TaMn3 (P3m1), (11-22) surface
functional: r²SCAN
γ_surf: 2.3 J/m2